DFT results

Calculations on MnP-type IrSi (Pnma) with TASK (remark: not checked against measurements; the lattice has imaginary phonons at 295 K in one or more functionals) yield a spin-summed Fermi surface area of 18.1 Å⁻², a vF (Fermi-surface average) of 5.54 ×10⁵ m/s and a g(EF), electronic density of states per atom at the Fermi level of 0.301 states/(eV atom).